DFT results

1. Al$_{3}$VO$_{6}$ (R3, no. 146): derived from Berry phases for the Born charges (r2SCAN+U) largest principal Born effective charge of V 3.53 e
2. hexagonal YGaO$_{3}$ (P6$_{3}$cm, no. 185): r2SCAN r2SCAN-BTE κ$_{l}$ ∥ a at 300 K 9.46 W/(m K), component of the lattice thermal conductivity tensor along b at 300 K (DFT-r2SCAN, BTE) 9.46 W/(m K), lattice thermal conductivity along [001] at 300 K obtained by solving the BTE with r2SCAN force constants 14.67 W/(m K), cutoff MFP giving half of the total lattice thermal conductivity at 300 K by the BTE with the r2SCAN meta-GGA 103.1 nm, κ$_{L}$ (avg., isotopically pure, 300 K, r2SCAN-BTE) 11.32 W/(m K), proportion of heat-carrying phonon scattering due to four-phonon interactions in an r2SCAN BTE calculation at 300 K 4.0 %
3. CsAu$_{2}$Sn$_{2}$ (C2/m, no. 12): phonons alone in r2SCAN, at 300 K electronic mean free path ℓ at T = 300 K calculated with r²SCAN 10.4 nm
4. Mg$_{3}$Pd$_{4}$Au (Pmmm, no. 47): r2SCAN enthalpy of formation -0.64 eV/atom
5. Nb5Ga3 (I4/mcm), (111) surface: r2SCAN work function Φ 4.18 eV
6. KTeF5 (Pbcm): r2SCAN+rVV10 theoretical Kane energy parameter of the lowest vertical band-to-band transition 0.07 eV, theoretical energy of the absorption threshold above the fundamental gap 0.36 eV
7. Zn$_{2}$SeS (P$\bar{4}$m2, no. 115): Boltzmann equation in r2SCAN off-diagonal share of the lattice thermal conductivity at 300 K from r2SCAN Boltzmann transport 0.40 %, max-to-min anisotropy ratio of the phonon thermal conductivity at 300 K from r²SCAN BTE calculations 1.14, lattice thermal conductivity along the least conductive direction at 300 K (BTE, r2SCAN) 17.57 W/(m K), mean relative phonon linewidth at 300 K (BTE, r2SCAN) 1.35 %, lattice thermal conductivity (κ$_{xx}$ + κ$_{yy}$ + κ$_{zz}$)/3 at 300 K in r2SCAN 19.2 W/(m K)
8. NaIr$_{4}$Sb$_{12}$(301) slab (Im$\bar{3}$, no. 204): r2SCAN surface energy σ 0.99 J/m^2
9. SrFeP$_{2}$O$_{7}$ (P2$_{1}$/c, no. 14): r2SCAN+U total magnetic moment per atom 0.00 μB per atom
10. Co$_{2}$Mn$_{3}$O$_{8}$ (Pmn2$_{1}$, no. 31): r2SCAN+U (remark: without scattering by spins) a-axis lattice thermal conductivity κ$_{lat}$ at 300 K (r2SCAN+U, phonon BTE) 22.78 W/(m K), lattice thermal conductivity along the b axis at 300 K (BTE, r2SCAN+U) 22.15 W/(m K), lattice thermal conductivity along the c axis at 300 K (BTE, r2SCAN+U) 10.42 W/(m K), maximum directional κ$_{L}$ at 300 K from the r2SCAN+U phonon Boltzmann transport equation 22.78 W/(m K), average lattice thermal conductivity of the isotopically pure crystal at 300 K (BTE, r2SCAN+U) 18.50 W/(m K)
11. Ga$_{2}$Hf$_{5}$N$_{3}$ (R$\bar{3}$m, no. 166): r2SCAN ρ$_{calc}$ 12.23 g/cm³, E$_{compound}$ − E$_{competing}$ phases 48 meV per atom, E$_{coh}$ 6.58 eV/atom, density of states at the Fermi energy 0.30 per eV per atom
12. CdSiSb$_{2}$ (I$\bar{4}$2d, no. 122): DD-RSH-CAM with spin-orbit coupling theoretical difference between the lowest direct and fundamental band gaps (E$_{dir}$ − E$_{g}$) in DD-RSH-CAM 0.00 eV
13. CeNi$_{2}$Al (P6$_{3}$/mmc, no. 194): the bands' velocities (r2SCAN, with PBEsol's spin-orbit correction) plasma frequency (r2SCAN, with any SOC correction) 3.26 eV
14. ScMo2O6 (P42/mnm): r2SCAN bulk modulus K 232 GPa
15. Ruddlesden–Popper Sr$_{3}$Ti$_{2}$O$_{7}$, element: O, site: O1: the Bethe-Salpeter equation for an X-ray absorption spectrum (on r2SCAN's bands) (remark: at one of O's 3 sites) BSE absorption cross-section at the first O K-edge peak 1.85 Mb
16. CuZn$_{3}$InS$_{5}$ (C222$_{1}$, no. 20): r2SCAN+rVV10 elastic shear modulus 32 GPa, elastic modulus 84 GPa